Crystal & Symmetry & Case & Theory & Result \\
\hline
ZrFe$_{4}$Al & F$\bar{4}$3m, no. 216 & - & r²SCAN & average volume per atom 13.6 Å³ per atom \\
Ti2AuAl & P4/mmm & (111) surface & r²SCAN & vacuum work function 4.39 eV \\
V$_{6}$CoIr & Pm$\bar{3}$, no. 200 & - & r²SCAN & shear modulus of elasticity 122 GPa; elastic modulus (E) 312 GPa \\
Cu3CrTe4 & P-43m & (111) surface & r²SCAN & DFT-r2SCAN H$_{2}$O adsorption energy -0.81 eV; DFT-r2SCAN NH$_{3}$ adsorption energy -1.24 eV; adsorption energy of H$_{2}$O relative to that of NH$_{3}$ at the r²SCAN level 0.429 eV \\
Sc7Cr8RhTe8O48 & P-1 & - & r2SCAN+U & average volume per atom 11.1 Å³ per atom \\
SrScPt & P4/nmm, no. 129 & - & r2SCAN+rVV10 & density 6.81 g/cm3; ΔE vs. competing phases 17 meV atom⁻¹; cohesion energy 4.95 eV per atom; density of states at the Fermi energy 1.04 per eV per atom \\
CuGeAsS & R3m, no. 160 & - & r2SCAN+rVV10 & net magnetization 0.00 Bohr magnetons per atom \\
cinnabar (HgS) & P3221 & - & r2SCAN+rVV10 & net magnetization 0.00 Bohr magnetons per atom \\